O4SiTi (Cmmm, orthorhombic)
functional: PBE+U
electron effective mass: 0.87 electron masses

ordered Ge0.25Si0.75O2 (C2, monoclinic), under uniaxial strain of -2.4% in the [100] direction, other dimensions fixed
functional: PBEsol
electron effective mass: 0.59 electron masses

S2W, 2D sheet
functional: GFN1-xTB (tight binding)
electron effective mass: 0.39 electron masses

O5SiW (Pm, monoclinic)
functional: PBEsol
remark: doubtful
electron effective mass: 4.91 electron masses

InN2Y (P3m1, trigonal)
functional: r²SCAN
electron effective mass: 0.21 electron masses

Hf3TiO8 (P4/mmm), at 20 GPa
functional: optB86b-vdW+U
electron effective mass: 1.78 electron masses

Cd5F5LiO3 (R3m, rhombohedral), biaxial ε∥ = -1%, (0001) plane
functional: PBEsol
electron effective mass: 0.25 electron masses

ordered MgS0.5Se0.5 (R-3m, rhombohedral), biaxial ε∥ = -1.2%, (11-20) plane
functional: mBJ
electron effective mass: 0.36 electron masses